DFT results

With r2SCAN+U, we obtain for rhombohedral lithium iron technetium oxide Li2FeTcO6 (R3) a volume of 9.8 Å³ per atom.
With r2SCAN+rVV10, we obtain for monoclinic B2 Ba3 C4 N4 (C2/m) a calculated least direct gap of 1.62 eV.
With G0W0 from r2SCAN, we obtain for monoclinic F1 O2 Rb1 Se1 (Cc) a least direct gap by G0W0 from r2SCAN of 5.99 eV and an excess of the least direct gap over the band gap by G0W0 from r2SCAN of 0.00 eV.
With r²SCAN, we obtain for hexagonal molybdenum dihydride (MoH2) (P6_3mc) a density of 7.82 g/cm³, an energy above competing phases of 61 meV/atom, a cohesive energy of 3.36 eV/atom and a states at Fermi level of 0.27 per eV per atom.
Calculations on NaZn2GaO4 (Pmn21) with r²SCAN yield a volume of 12.3 Å³ per atom.
Calculations on cubic magnesium iridium antimonide Mg4Ir7Sb6 (Im-3m) with a learned potential, quasi-harmonic to first order, on a structure that the potential relaxed and DFT didn't yield a mean linear thermal expansion at 300 K by a learned potential of 9.5 10⁻⁶/K, a mean linear thermal expansion from 300 to 1000 K by a learned potential of 9.8 10⁻⁶/K, a mean Grüneisen parameter at 300 K by a learned potential of 2.02, a thermal pressure coefficient at 300 K by a learned potential of 4.42 MPa/K, a thermal expansion along a at 300 K by a learned potential of 9.5 10⁻⁶/K and a thermal expansion along b at 300 K by a learned potential of 9.5 10⁻⁶/K.
Calculations on monoclinic calcium nitride (Ca3N2) (C2/m) with r²SCAN yield an energy of formation of -0.91 eV per atom. In the lab, Ca3N2 (Ia-3) shows a formation enthalpy of -439.6 kJ/mol (298 K).
Calculations on monoclinic sodium hexafluorocobaltate(III) (Na3CoF6) (P2_1/c) with derived from harmonic phonons (r2SCAN+U, with PBEsol+U's Born charges) yield a harmonic heat capacity per volume at 298 K by r2SCAN+U of 2.97 MJ/(m³·K).